DFT results

Q: What does DFT-HSE06 give for CuAu-ordered CuInSe2?
A: The calculated energy gap is 0.69 eV.
As measured, CuInSe2 (phase not stated) has a band gap of 1.04 eV (bulk).

Task: estimate the DFT-HSE06 result for CdAs2 (P-3m1, trigonal).
Answer: calculated energy gap 0.00 eV
Experiment gives CdAs2 (I4122) a band gap of 1.0 eV (approximate value, crystalline).

Q: What does DFT-r2SCAN give for ZrCo2Ge (Immm, orthorhombic)?
A: The calculated energy gap is 0.00 eV.

Task: estimate the DFT-r2SCAN result for ordered ScTe0.5Se0.5 (P-6m2, hexagonal) (+4.5% uniaxial strain along [0001]).
Answer: calculated energy gap 0.00 eV

Q: What does HSE06+D3(BJ) give for AsOF (Pna2_1, orthorhombic) (+3% uniaxial strain along [001], other dimensions held)?
A: The calculated energy gap is 5.43 eV.

Task: estimate the DFT-HSE06 result for Ga7Sb5As2 (R3m, rhombohedral) (at 2 GPa).
Answer: calculated energy gap 0.30 eV

Q: What does DFT-HSE06 give for MgPb2Sn2Se5 (Imm2)?
A: The calculated energy gap is 0.41 eV.

Q: What does DFT (LDA) give for In2GeO (R-3m, rhombohedral)?
A: The calculated energy gap is 0.00 eV.

Q: What does DFT-HSE06 give for D022 VAl3 (I4/mmm) (+0.8% uniaxial strain along [100])?
A: The calculated energy gap is 0.00 eV.

Q: What does DD-RSH-CAM+SOC give for HfGeO4 (I4_1/a, tetragonal) (+2.4% biaxial strain in the (001) plane)?
A: The calculated energy gap is 7.24 eV.

Task: estimate the vdW-DF2 result for Mg2PbSiSb4 (I-4, tetragonal) (-1.6% biaxial strain in the (001) plane).
Answer: calculated energy gap 0.00 eV

Task: estimate the WC result for Zn2AlBiO6 (R3, rhombohedral) (-3% biaxial strain in the (11-20) plane).
Answer: calculated energy gap 0.96 eV